Computed values

HSE06-D3(BJ)//r2SCAN+rVV10 predicts that the reaction Si2H6(g) → SiH3* + SiH3* (dissociative adsorption) at the two atoms of one dimer (bare Si and bare Si) on otherwise hydrogen-terminated silicon (001)-(2×1) with one gallium atom in the nearest equivalent top site not bonded to the reaction site (no H on Ga, 2.36 nm² cell) (remark: r2SCAN+rVV10 missed its lab check on barriers) has a barrier height referenced to the adsorbed state of 0.69 eV, an E_TS − E(separated reactants) of -0.10 eV, a reverse activation barrier E_a(rev) of 2.80 eV and an overall kinetic barrier (largest cumulative energy climb between any state and a later one) of 0.69 eV.
LC-ωPBE-D3(BJ)/SMD//B3LYP-D4 predicts that Ge–Ge oxidation in GeH2(OH)–GeH3 (Ge cluster model) by HO2⁻(aq) (3 further explicit waters, etchant at 1 mol/L, one-step oxidation) (remark: this method missed its lab check) has a relative Gibbs energy of the pre-reactive complex (25 °C, separated reactants as zero) of 14.2 kJ mol⁻¹, a Gibbs energy of the transition state relative to the separated reactants (2 Ge-O bonds form, Ge-Ge breaks, O-O breaks and H transfer, 25 °C) of 112.2 kJ/mol and a ΔG of the product complex vs. separated reactants (25 °C) of -348.3 kJ mol⁻¹.
r2SCAN+rVV10 predicts that EtSH adsorbed on amorphous HfO2 with 6.7 F per nm² (coverage 0.84 per nm², intact) (remark: one small patch, and a learned potential made the glass; the surface is metastable, as it has a lower form) has a net Bader charge of the adsorbate of 0.13 e and an E_vac(after adsorption) − E_vac(before adsorption) of -0.67 eV.
ωB97M-V/SMD//B3LYP-D4 gives the transformation of CH3C(O)OOH plus SiH2(GeH3)2 into CH3COOH plus SiH(OH)(GeH3)2 under aqueous conditions (undissociated molecules at 1 mol/L in pure water, no explicit solvent) (remark: checked against only a few measurements) a ΔG at 25 °C of -405.0 kJ mol⁻¹ and a change in electronic energy on reaction of -413.1 kJ mol⁻¹.
ωB97M-V//r2SCAN+rVV10 predicts that an inhibitor layer of (dimethylamino)trimethylsilane (bound by SiMe3(NMe2) + H* → SiC3H9* + C2H7N) on hydroxylated rutile SnO2(110), with 4.7 terminal OH and 4.7 bridging OH per nm² (1.29 nm² cell) (remark: r2SCAN+rVV10 missed its lab check on layers' densities and losses; this layer may not form) has a reaction energy per added molecule from 0 to 0.8 per nm² of -0.83 eV, a reaction energy per added molecule from 0.8 to 1.6 per nm² of -0.89 eV, a reaction energy per added molecule from 1.6 to 2.3 per nm² of -0.97 eV and a reaction energy per added molecule from 2.3 to 3.1 per nm² of 0.20 eV.
r2SCAN on HSE06 geometries predicts that the P_C-N_C complex in 4H-SiC (4H polytype, charge +1, spin 1/2, on the hexagonal site of C and the hexagonal site of C, about C1 symmetry, nucleus: C with 4 Si at 1.87 to 1.89 Å, 3.26 Å from the atom with the most spin) (remark: sensitive to the k-mesh) has a local spin population from Voronoi analysis of 0.029 electrons.
PBE0-D3(BJ)/SMD//B3LYP-D4 gives the aqueous oxidation of the Si-Si bond of SiH-Si under the dimer of a nine-atom cage cut from Si(100) and capped with H (a cluster model of silicon) by peracetic acid (3 further explicit waters, etchant at 1 mol/L, one-step oxidation) (remark: this method missed its lab check) a relative Gibbs energy of the pre-reactive complex (25 °C, separated reactants as zero) of 19.8 kJ mol⁻¹, a Gibbs energy of the transition state relative to the separated reactants (2 Si-O bonds form, Si-Si breaks, O-O breaks and 4 H transfers, 25 °C) of 100.0 kJ/mol and a ΔG of the product complex vs. separated reactants (25 °C) of -431.9 kJ mol⁻¹.
RPBE//r2SCAN+rVV10 gives the etch reaction CuCl(s) + NH3(g) → Cu(NH2)(g) + HCl(g) of crystalline CuCl [F-43m] (remark: only r2SCAN+rVV10 has a lab check's verdict) an overall reaction energy, normalised to the number of atoms removed of 2.60 eV.